DFT-r2SCAN run on Y4NiIn3 (space group P4/mmm) finished: PDOS(E_F) of yttrium 4d orbitals per eV per atom of Y = 0.63, PDOS(E_F) of nickel 3d orbitals per eV per atom of Ni = 0.49, PDOS(E_F) of indium 5s orbitals per eV per atom of In = 0.030, PDOS(E_F) of indium 5p orbitals per eV per atom of In = 0.29